DFT results

SmTa26C27 (space group Cm, No. 8) | DFT (r2SCAN) | volume per atom: 11.5 Å^3/atom
Ni5Pt4 (space group C2/m, No. 12) | DFT (r2SCAN) (remark: the magnetic order is undecided) | maximum local magnetic moment: 1.07 μB | Fermi-level spin polarization magnitude: 52 % | ferromagnetic stabilization energy relative to the lowest competing magnetic order: 4.9 meV per magnetic atom
Mg23ZnSb4As4N8 (space group P4/mmm) | HSE06 with spin-orbit coupling where it matters, averaged at 300 K, over all directions | avg. mh* at the HSE06 level: 0.43 m₀
KNaBa3Al6O12 (space group R-3m) | DFT (r2SCAN) | magnetic moment: 0.00 μ_B/atom